Hf₂TiAuN [#123]
functional: r2SCAN
Hf 5d partial density of states at the Fermi level per eV per Hf atom: 0.50
Ti 3d partial density of states at the Fermi level per eV per Ti atom: 0.70
Au 5d partial density of states at the Fermi level per eV per Au atom: 0.16
N 2p partial density of states at the Fermi level per eV per N atom: 0.036

Sc₃Fe₂Sn₄ [#12]
functional: r2SCAN
total magnetic moment per atom: 0.00 μ_B/atom

Ti5Al2Sb [I4/mcm]
functional: r2SCAN
highest spin moment in any atom-centred sphere: 0.48 Bohr magnetons
energy of the lowest competing magnetic order relative to the lowest altermagnetic order: -8.6 meV per magnetic atom

MgPd2Pt5 [I4/mmm]
functional: r2SCAN
ε2^inter(3 eV): 12
ε2^inter(5 eV): 4.4